Q: What does r²SCAN on HSE06 geometries give for Si on Ga's site next to a vacancy of In in InGaZnO4 (P2/m) (Ga and Zn ordered in rows, charge -1, spin 1/2, on the In site with 6 O at a mean 2.19 Å, about C1 symmetry, nucleus: In with 6 O at 2.09 to 2.26 Å, 2.24 Å from the atom with the most spin) (remark: the isotropic part lacks core polarization)?
A: The isotropic part of the ¹¹⁵In hyperfine interaction is -78.8 MHz and the anisotropic ¹¹⁵In hyperfine interaction constant b (A∥ = a + 2b) is -2.44 MHz.

Task: estimate the DD-PBE0 on HSE06 geometries result for the N_{O}–N_{O} complex in bixbyite In₂O₃ (charge +1, spin 1/2, about C2 symmetry, nucleus: In with 4 O at 2.12 to 2.16 Å and 2 N at 2.22 Å, 2.22 Å from the atom with the most spin) (remark: the isotropic part lacks core polarization).
Answer: isotropic part of the ¹¹⁵In hyperfine interaction -432 MHz and anisotropic ¹¹⁵In hyperfine interaction constant b (A∥ = a + 2b) 24.6 MHz